Simulation summary

[PBEsol] Sn3Ge5 (Cm), +1% biaxial strain parallel to (001): lowest optical phonon at the zone centre (negative if imaginary) = 38.06 cm⁻¹
[r2SCAN] V6WO12 (R-3), lattice parameters set to In6WO12 values (remark: doubtful: two programs disagree under PBEsol): largest spin moment on one atom = 1.720 μB
[PBEsol] AgZn2InSe4 (I-42m): elastic constant C33 = 77.73 GPa, elastic constant C44 = 28.43 GPa, Poisson's ratio (Hill average) = 0.346, longitudinal speed of sound in a polycrystal = 3.923 km/s, transverse speed of sound in a polycrystal = 1.905 km/s, elastic Debye temperature = 218.8 K
[r2SCAN] Al3GaS4Te2 (Cm) (remark: doubtful: two programs disagree under PBEsol): volume = 26 Å³/atom